DFT results

Ru3Ge4 in R-3m / SevenNet-l3i5 (machine-learned potential) / elastic constant C11: 118.4 GPa / elastic constant C12: 179.9 GPa / elastic constant C13: 170.9 GPa / elastic constant C33: 275.6 GPa / elastic constant C44: 73.45 GPa
Cu1 Ir1 Nb2 Ti2 in P4/mmm / DFT (PBEsol) (remark: doubtful: the cell is unstable against strain in DFT) / elastic constant C11: 187.1 GPa / elastic constant C12: 234.9 GPa / elastic constant C13: 164.4 GPa / elastic constant C33: 206.3 GPa / elastic constant C44: 98.09 GPa
As1 Hg1 Sr1 in P-6m2 / vdW-DF (remark: doubtful: the cell is unstable against strain in DFT) / elastic constant C11: 27.35 GPa / elastic constant C12: 82.32 GPa / elastic constant C13: 18.45 GPa / elastic constant C33: 59.04 GPa / elastic constant C44: 16.11 GPa
As1 Ga1 N3 Sc3 in P3m1 / DFT (PBEsol) (remark: doubtful: the cell is unstable against strain in DFT) / elastic constant C11: 153.4 GPa / elastic constant C12: 90.73 GPa / elastic constant C13: 95.58 GPa / elastic constant C33: 161.1 GPa / elastic constant C44: -77.68 GPa
Fe2 Mn1 Ni4 Pt1 in P4/mmm / DFT (PBEsol) / elastic constant C11: 257.9 GPa / elastic constant C12: 171.7 GPa / elastic constant C13: 161.0 GPa / elastic constant C33: 309.0 GPa / elastic constant C44: 135.7 GPa / VRH Poisson's ratio: 0.296
Mg1 Se4 Y2 in I-4 / DFT (PBEsol) / elastic constant C11: 18.44 GPa / elastic constant C12: 19.71 GPa / elastic constant C13: 16.29 GPa / elastic constant C33: 28.68 GPa / elastic constant C44: 6.77 GPa
Ni7Co in R-3m / SevenNet-0 (machine-learned potential) (remark: doubtful: the cell is unstable against strain in DFT) / elastic constant C11: 324.4 GPa / elastic constant C12: 150.5 GPa / elastic constant C13: 92.23 GPa / elastic constant C33: 373.7 GPa / elastic constant C44: 29.19 GPa
Ag1 Cd1 Pd1 Zn1 in F-43m / PET-OMat-S (machine-learned potential) / elastic constant C11: 97.34 GPa / elastic constant C12: 99.22 GPa / elastic constant C44: 31.99 GPa